First-principles data

compound  space group  case  measured  functional  remark  result
hafnium zirconium titanium silicide (Hf2ZrTiSi4)  No. 6  neutral Hf vacancy (V(Hf)) (site 1 of 2), supercell size: 32 atoms, reference: pure elements  -  GGA-PBEsol  -  defect formation energy 3.86 eV
Na2LiSn  P63/mmc  -  -  LDA  without LO-TO splitting  top optical phonon 315 cm-1
Ga2NP  No. 160  (11-20) slab, 5.3 Å slab  -  SevenNet-0 (machine-learned potential)  -  surface energy 0.45 J/m2
Au2InGa2  P63/mmc  (0001) surface, 19.7 Å film  -  GGA-PBE  -  surface energy 0.65 J/m2
δ-hafnium mononitride  -  neutral N self-interstitial (N(i)), 32-site supercell, μ_N at the N-rich limit  -  GGA-PBE  doubtful  defect formation energy 3.10 eV
LiAlO2  P41212  (001) surface, 7.8 Å film  -  GGA-PBE  doubtful: it includes the strain energy of another functional's geometry  surface energy 1.60 J/m2
mercury zinc tin phosphide (HgZn2Sn3P6)  No. 115  Nb-for-Sn substitution (Nb(Sn)) (site 2 of 2), 1 out of 6  -  SevenNet-0+D3(BJ) (machine-learned potential)  -  substitution energy 0.26 eV
platinum cadmium arsenide (Pt5CdAs)  No. 123  P-for-As substitution (P(As)), 1 out of 4  -  GGA-PBE  -  lattice constant a 4.012 Å; lattice constant c 7.228 Å; mean distance from the doped site to its 8 nearest neighbours 2.465 Å; change in volume per atom -1.057 %
intermetallic Ag2NiSn  No. 129  (100) slab, 6.3 Å slab  -  GGA-PBEsol  -  surface energy 1.15 J/m2
copper tantalum sulfide (CuTaS3)  No. 62  (001) slab, 17.5 Å slab  -  GGA-PBEsol  -  ionization energy 5.54 eV
4H-ZnS  P63mc  (10-10) surface, 16.7 Å film  ZnS (zincblende, F-43m): electron affinity 3.9 eV  PBEsol+D3  -  electron affinity 3.90 eV
Ti2GeSi3  No. 21  Ga-for-Si substitution (Ga(Si)) (site 1 of 3), with 16.7% gallium  -  r²SCAN  -  density of states within about 0.4 eV of the Fermi level 0.416 states/eV per atom